First-principles data

transition-state theory on HSE06-D3(BJ)//r2SCAN+rVV10 run on otherwise H-terminated Si(001)-(2×1), reaction H2O(g) → OH* + H* (dissociative adsorption) at neighbouring atoms of two dimers in one row (bare Si and bare Si), slab model with a 2.36 nm² lateral cell (remark: r2SCAN+rVV10 missed its lab check on barriers) finished: base-10 logarithm of the per-site rate (s⁻¹, per free site) of barrier crossing from the gas at 1 Torr and 1000 °C = 4.7
transition-state theory on rev-vdW-DF2//r2SCAN+rVV10 run on α-cristobalite SiO2(101) with 4.9 single silanols per nm², reaction O-MoCl4* + SiH4 → O-MoHCl3* + SiH3Cl (ligand swap with a co-reactant; following O-H* + MoCl5 → O-MoCl4* + HCl; the grafted Mo is bonded to one O of the surface), 1.63 nm² cell (remark: not checked against measurements) finished: base-10 logarithm of the per-site rate (s⁻¹, per free site) of barrier crossing from the gas at 1 Torr and 100 °C = -5.5, base-10 logarithm of the per-site rate (s⁻¹, per free site) of barrier crossing from the gas at 1 Torr and 200 °C = -3.9, base-10 logarithm of the per-site rate (s⁻¹, per free site) of barrier crossing from the gas at 1 Torr and 300 °C = -2.8, base-10 logarithm of the per-site rate (s⁻¹, per free site) of barrier crossing from the gas at 1 Torr and 400 °C = -2.0